Simulation summary

1. Al3Au2CoRe (Cmcm): DFT-r2SCAN density 11.93 g/cm³, energy above competing phases 112 meV/atom, cohesive energy 4.53 eV/atom, states at Fermi level 0.29 per eV per atom
2. TaAlBaO5 (Cmce): DFT-r2SCAN density 6.68 g/cm³, energy above competing phases 46 meV/atom, cohesive energy 6.74 eV/atom
3. Ta4TiAlLa4TlO20 (P-1): DFT-r2SCAN density 6.73 g/cm³, energy above competing phases 74 meV/atom, cohesive energy 6.98 eV/atom
4. Pd3Se4 (Fd-3m): DFT-r2SCAN density 7.19 g/cm³, energy above competing phases 36 meV/atom, cohesive energy 3.53 eV/atom, states at Fermi level 0.46 per eV per atom
5. Cu3GaAl8O15 (P1): DFT-r2SCAN density 4.56 g/cm³, energy above competing phases 51 meV/atom, cohesive energy 5.86 eV/atom
6. ThTaN3 (Pnma): DFT-r2SCAN density 11.54 g/cm³, energy above competing phases -174 meV/atom, cohesive energy 7.36 eV/atom
7. palmierite-type strontium orthovanadate: r2SCAN+U density 4.47 g/cm³, energy above competing phases -85 meV/atom
8. OsSi4P4 (P1): DFT-r2SCAN density 4.66 g/cm³, energy above competing phases -75 meV/atom, cohesive energy 4.86 eV/atom
9. TiFe2Ni8Ga4Ge (P4/mmm): DFT-r2SCAN density 8.53 g/cm³, energy above competing phases 68 meV/atom, cohesive energy 4.47 eV/atom, states at Fermi level 0.42 per eV per atom
10. TaHf2C3 (Immm): DFT-r2SCAN density 13.29 g/cm³, energy above competing phases 2 meV/atom, cohesive energy 8.24 eV/atom, states at Fermi level 0.21 per eV per atom
11. Ga2Al7 (Immm): DFT-r2SCAN density 3.75 g/cm³, energy above competing phases 45 meV/atom, cohesive energy 3.38 eV/atom, states at Fermi level 0.39 per eV per atom
12. Ti2Sr2Sb2OF2 (I4/mmm): DFT-r2SCAN density 5.31 g/cm³, energy above competing phases -49 meV/atom, cohesive energy 5.00 eV/atom, states at Fermi level 0.02 per eV per atom